With r²SCAN-D4//ωB97X-D3(BJ), we obtain for gaseous Mo(acac)3⁻ (triplet, anion of: tris(acetylacetonato)molybdenum) an electronic energy of the quintet relative to the triplet of 0.58 eV.